crystal; space group; case; theory; ΔEf [eV per atom]; observed
Zn15Ge16AsP32; I-4; no spin; r2SCAN; -0.23; -
Sr3Pd4P4; Pmmm; -; r2SCAN; -1.04; -
Ag6InSb; Pmm2; -; r2SCAN; 0.00; -
2H-WSe2; -; -; r2SCAN+rVV10; -0.61; formation enthalpy -185.3 kJ/mol (298 K)
V4P3; Cmcm; -; r2SCAN; -0.94; -
Li3Pt3As2; I213; -; r2SCAN; -0.47; -
ZnTiNb2O8; C2/c; -; r2SCAN; -2.82; -
Cd2GeS4; I-42m; -; r2SCAN; -0.64; -